First-principles data

When Y2Pd3Te3 [Imm2] is calculated with r2SCAN+rVV10, the shear modulus G is 30.7 GPa and the Young's modulus (Y) is 80.8 GPa.

When ReMnGe$_{3}$ [P$\bar{4}$c2] is calculated with r2SCAN, the V/N is 15.6 Å3/atom.

We ran r2SCAN linear response on Sr$_{2}$GeTcO$_{6}$ [P4/mmm] and found that its magnon bandwidth from linear-response theory is 275 meV, its Weiss temperature from linear-response exchange parameters is -1222 K and its magnon velocity from linear response is 116.5 km s⁻¹.

We ran r2SCAN+U on RbNiO$_{2}$ [Ima2] and found that its max. atomic moment is 1.79 μ_B, its μ_0M_s is 0.00 T and its magnetic energy difference ΔE = E$_{other}$ − E$_{FM}$ (lowest-energy other order) is -263 meV per magnetic atom.

When Li$_{2}$Ag$_{2}$TiS$_{4}$ [I$\bar{4}$2m] is calculated with HSE06, the enthalpy of formation is -1.05 eV per atom.

When Tl3MoCl5 [Pc] is calculated with r2SCAN+U+rVV10, the V/N is 28.5 Å3/atom.

We ran r2SCAN+rVV10 on Ag$_{3}$VS$_{4}$ [Pmn2$_{1}$] and found that its net magnetization is 0.00 μB/atom.

When Rb5Ni2Pd3F15 [P63/mmc] is calculated with r2SCAN+U, the enthalpy of formation is -2.35 eV per atom.

We ran DD-r2SCANH with spin-orbit coupling on CaGe$_{2}$Cl$_{4}$ [P$\bar{3}$m1] and found that its DD-r²SCANH E$_{g}$(min. direct) − E$_{g}$(fundamental) is 0.00 eV.

When K$_{2}$MgSiS$_{4}$ [I$\bar{4}$] is calculated with HSEsol, the computed direct gap E$_{g}$^dir is 4.79 eV, the mass density is 2.14 g cm⁻³ and the formation energy with respect to competing phases is 45 meV per atom.

When Ba2CuO2Cl [R3m] is calculated with r2SCAN+rVV10, the frequency of the lowest-lying optic mode at the zone centre is 37 cm^-1 and the highest zone-centre phonon wavenumber with the longitudinal-optical (LO) correction is 696 cm^-1.

We ran PBE on TiTaAlC [P63mc] and found that its V/N is 14.2 Å3/atom.

When ordered MnSe$_{0.5}$S$_{0.5}$ [P$\bar{6}$m2] is calculated with HSE06, the computed energy band gap is 2.03 eV.

When TlInSe2 [Cm] is calculated with rev-vdW-DF2, the enthalpy of formation is -0.47 eV per atom.

We ran PBE on La2LuGaO6 [P21/c] and found that its computed energy band gap is 4.18 eV.

When CeIrPtB [P3$_{2}$12] is calculated with PBE, the mass density is 13.32 g cm⁻³, the formation energy with respect to competing phases is 60 meV per atom, the cohesive energy per atom is 6.65 eV per atom and the density of states at the Fermi energy is 1.35 per eV per atom.

We ran r2SCAN on MgAuAs [P6$_{3}$mc] and found that its mass density is 8.41 g cm⁻³, its formation energy with respect to competing phases is 103 meV per atom, its cohesive energy per atom is 3.05 eV per atom and its density of states at the Fermi energy is 0.13 per eV per atom.

When TiTcO$_{4}$ [P$\bar{4}$2$_{1}$m] is calculated with r2SCAN, the max. atomic moment is 1.58 μ_B, the μ_0M_s is 0.00 T and the magnetic energy difference ΔE = E$_{other}$ − E$_{FM}$ (lowest-energy other order) is -106 meV per magnetic atom.

When KCuZrS$_{3}$ [Cmcm] is calculated with HSEsol, the V/N is 21.0 Å3/atom.

When K$_{3}$Ta(O$_{2}$)$_{4}$ [I$\bar{4}$2m] is calculated with G0W0 from r2SCAN, the computed direct–fundamental quasiparticle gap difference (G₀W₀, electron–hole interaction neglected) is 0.17 eV.

When YScGe [Pnma] (NSP calculation) is calculated with r2SCAN, the mass density is 4.95 g cm⁻³, the cohesive energy per atom is 4.81 eV per atom and the density of states at the Fermi energy is 1.07 per eV per atom.

We ran r2SCAN on YPb [P4/mmm] and found that its mass density is 8.78 g cm⁻³, its formation energy with respect to competing phases is 112 meV per atom, its cohesive energy per atom is 4.05 eV per atom and its density of states at the Fermi energy is 0.51 per eV per atom.

When NaMn$_{3}$O$_{4}$ [C2/m] is calculated with r2SCAN, the mass density is 4.82 g cm⁻³, the formation energy with respect to competing phases is 51 meV per atom, the cohesive energy per atom is 4.70 eV per atom and the density of states at the Fermi energy is 0.42 per eV per atom.

We ran r2SCAN on RbMn$_{2}$AsPo [P4/nmm] and found that its enthalpy of formation is -0.58 eV per atom.

We ran r2SCAN+U on K2Co2O5 [C2/m] and found that its V/N is 14.8 Å3/atom.

When FeCoP [Pnma] is calculated with r2SCAN, the max. atomic moment is 2.15 μ_B, the μ_0M_s is 0.78 T and the absolute DOS spin polarization at E$_{F}$ is 42 %.

We ran r2SCAN+rVV10 on BeNbF$_{6}$ [C2/m] and found that its V/N is 12.9 Å3/atom.

When KLiPdS2 [C2/m] is calculated with r2SCAN+rVV10, the V/N is 20.6 Å3/atom.

When antiperovskite Ni$_{3}$InC (NSP calculation) is calculated with r2SCAN, the mass density is 8.90 g cm⁻³, the cohesive energy per atom is 4.84 eV per atom and the density of states at the Fermi energy is 0.42 per eV per atom.

We ran r2SCAN+rVV10 on Na$_{3}$TeF$_{7}$ [Cm] and found that its shear modulus G is 16 GPa and its Young's modulus (Y) is 43 GPa.

When CsRb2TaTe5 [Cm] is calculated with r2SCAN+rVV10, the net magnetization is 0.00 μB/atom.

When Sc$_{2}$NiSi [Pmn2$_{1}$] is calculated with PBE, the V/N is 17.7 Å3/atom.